Computed values

r2SCAN predicts that diffusion of interstitial B in tantalum nitride (TaN) [P-6m2] (at rest B takes a site of N and pushes that atom out, at the highest saddle for diffusion in three dimensions, B next to 1 N and 2 Ta) (remark: rough, from a coarse k-mesh) has a relaxation volume of 11.2 Å³.

CCSD(T)//PBE0-D3(BJ) gives the gas-phase reaction Mg(OtBu)2 + H2O → Mg(OH)(OtBu) + tBuOH (remark: not checked against measurements; the saddle lies below the separated products; the reactants first form a complex; the barrier from the reactants' complex may be much higher) an activation enthalpy at 298 K (one step, from separated reactants) of -79.5 kJ/mol.